HSE06 gives Ba2NiPtSe6 (space group P-3m1) a calculated band gap of 0.0 eV.

MGGAC predicts that TiNi6Al (space group Pmm2) (using the TiCu6Al cell parameters) has a calculated band gap of 0.0 eV.

PBEsol+SOC gives CdHgO2 (space group I-42d) (remark: doubtful: the gap is so narrow that the bands may be crossed or inverted) a calculated band gap of 0.1 eV.

optB88-vdW predicts that C2H4O2 (space group Pna21) has a calculated band gap of 5.1 eV.

RS-DDH predicts that BeMnS2 (space group I-42d) has a calculated band gap of 3.8 eV.

HSE12s gives TaCoNiGa (space group F-43m) (using the TaCoNiAl cell parameters) a calculated band gap of 0.0 eV.

GGA-PBEsol gives CdFeIr2 (space group Fm-3m) a calculated band gap of 0.0 eV.

LC-ωPBE predicts that Zr2Hf2S7Se (space group Cm) has a calculated band gap of 5.6 eV.

optB88-vdW predicts that fct CoPt (uniaxial [001] strain of +0.5%) has a calculated band gap of 0.0 eV. Experimentally, unstrained CoPt (phase not stated) has a band gap of 0 eV (metallic, no gap).

HSE06 gives HgMg4Se2Te3 (space group R3m) (uniaxial [11-20] strain of -1.6%) a calculated band gap of 1.5 eV.

HISS gives Mg4LaGa3 (space group P4/mmm) a calculated band gap of 0.0 eV.

HSE06 predicts that Pb2SnCdTe4 (space group R3m) (R3m order with 30% unlike pairs) has a calculated band gap of 0.5 eV.